Simulation summary

Compound; Symmetry; Case; Functional; Remark; Result
AuAg2In; #119; -; r2SCAN; doubtful: the k-mesh, or the interpolation on it, may be too coarse; "length of lattice vector a 4.188 angstrom; c 8.367 angstrom"
Ag5F3Br2; C2/m; (100) surface, 15.4 Å film; PBEsol; -; work function 5.51 eV
Co2AlSi; -; (110) film, about 8 Å thick (on the ordered crystal's own axes), with Ga for the outermost Al; HSE06; doubtful; work function 4.66 eV
Fe2Co3Pt; P4/mmm; neutral Pt vacancy, 24-atom cell; r2SCAN; -; "average DOS within approximately ±0.4 eV of the Fermi level 0.504 states/eV per atom; spin polarization P close to the Fermi level -50.86 %; M_tot per cell 47.01 μB; largest atomic spin magnetic moment 3.104 μB"